Simulation summary

crystal & space group & case & method & remark & result \\
\hline
GaAl & C2/m & (100) surface, 14.2 Å film & PBEsol & - & surface energy 0.7 J m⁻² \\
β′-AgZn & Pm-3m & - & PW91 & doubtful & density of states within about 0.4 eV of the Fermi energy 0.243 states/eV per atom \\